Calculated properties

Formula, Space group, Method, Result
Cd1 K2 Pb1, Cmcm, r2SCAN, average phonon frequency 76 cm-1; Θ_D from the first moment of the phonon DOS 146 K; largest phonon band gap 9 cm-1; ZPE 14.2 meV atom⁻¹; specific heat at constant volume at 298 K 0.247 kJ/(kg K)
I2 O7 Ti1, Cmc2_1, r2SCAN+rVV10, Ti-projected mean phonon frequency 308 cm-1; I-projected mean phonon frequency 199 cm-1; O-projected mean phonon frequency 415 cm-1
Br6 Rb1 U1, R-3, r2SCAN+rVV10, Rb-projected mean phonon frequency 44 cm-1; U-projected mean phonon frequency 118 cm-1; Br-projected mean phonon frequency 98 cm-1
Cl9 Rb3 Sc2, R-3c, r2SCAN+rVV10, Rb-projected mean phonon frequency 58 cm-1; Sc-projected mean phonon frequency 239 cm-1; Cl-projected mean phonon frequency 158 cm-1
Ca2 Mo1 O6 Zn1, R3, r2SCAN, Ca-projected mean phonon frequency 202 cm-1; Zn-projected mean phonon frequency 173 cm-1; Mo-projected mean phonon frequency 264 cm-1; O-projected mean phonon frequency 412 cm-1
thiospinel NiCo2S4, -, r2SCAN, Ni-projected mean phonon frequency 206 cm-1; Co-projected mean phonon frequency 222 cm-1; S-projected mean phonon frequency 301 cm-1
Fe1 Mg1 O6 Sn2, P1, r2SCAN+U, Mg-projected mean phonon frequency 304 cm-1; Fe-projected mean phonon frequency 196 cm-1; Sn-projected mean phonon frequency 212 cm-1; O-projected mean phonon frequency 449 cm-1
Ag2 Cd1 S3 Se1 Si1, Cm, r2SCAN, Ag-projected mean phonon frequency 68 cm-1; Cd-projected mean phonon frequency 91 cm-1; Si-projected mean phonon frequency 371 cm-1; Se-projected mean phonon frequency 150 cm-1; S-projected mean phonon frequency 258 cm-1
BaAuGa, P213, r2SCAN, Ba-projected mean phonon frequency 73 cm-1; Au-projected mean phonon frequency 80 cm-1; Ga-projected mean phonon frequency 145 cm-1
Cs3 O3 Sb1, P2_13, r2SCAN+rVV10, Cs-projected mean phonon frequency 69 cm-1; Sb-projected mean phonon frequency 161 cm-1; O-projected mean phonon frequency 328 cm-1
AlVMoO7, Pnma, r2SCAN, Al-projected mean phonon frequency 408 cm-1; V-projected mean phonon frequency 387 cm-1; Mo-projected mean phonon frequency 319 cm-1; O-projected mean phonon frequency 465 cm-1
antipolar orthorhombic ZrO2, -, r2SCAN, Zr-projected mean phonon frequency 227 cm-1; O-projected mean phonon frequency 448 cm-1